HSE06 on r2SCAN geometries predicts that a Zn atom (bonded to 4 O at 1.95 to 2.03 Å) in amorphous InGaZnO4 of low density (5.24 g/cm³) (defect-free, quenched sample 6) (remark: such values missed their lab check; a learned potential made the glass; the sign means little, as η is near 1) has a ⁶⁷Zn quadrupole coupling constant (C_Q) of -14.2 MHz.